CoO6Sr2Ta (space group Fm-3m, no. 225), Mn_{Co}, 1-in-4 replacement / AM05+U (remark: doubtful: the moment doesn't fit the electron count, so bands are partly filled on this k-mesh) / M_tot per cell 14.55 μB / largest single-site spin moment (m_max) 3.322 μB
NaCl-type strontium oxide, Lu_{Sr}, 1-in-16 replacement / WC (remark: doubtful: the moment doesn't fit the electron count, so bands are partly filled on this k-mesh) / M_tot per cell 0.778 μB / largest single-site spin moment (m_max) 0.059 μB
Al4PAs3 (space group Pmn21), Ti substituting for Al (site 3 of 4), 1 in 16 / PBEsol+SOC / M_tot per cell 1.001 μB / largest single-site spin moment (m_max) 0.762 μB / largest single-atom μ_orb (magnitude) 0.020 μB
Bi2NiO6Pt (space group R3, no. 146), neutral H_{i}, calculated in a cell of 30 atoms / BEEF-vdW / M_tot per cell 5.001 μB / largest single-site spin moment (m_max) 1.497 μB
Ge2O7SrZr (space group C2, no. 5), Al_{Ge}, 1-in-6 replacement / r²SCAN+D3(BJ) / M_tot per cell 1 μB / largest single-site spin moment (m_max) 0.660 μB
Mo4SSe5Te2 (space group P3m1, no. 156), neutral V_{Mo} (site 3 of 4), calculated in a cell of 36 atoms / LDA (remark: doubtful) / M_tot per cell 0.400 μB / largest single-site spin moment (m_max) 0.062 μB
clinoenstatite-type magnesium metagermanate, Mo_{Ge}, 1-in-8 replacement / SOGGA11 / M_tot per cell 2 μB / largest single-site spin moment (m_max) 1.521 μB
AsFrNa2S4 (space group I-42m, no. 121), P_{S}, 1-in-16 replacement / r²SCAN+D3(BJ)-ATM / M_tot per cell 1 μB / largest single-site spin moment (m_max) 0.435 μB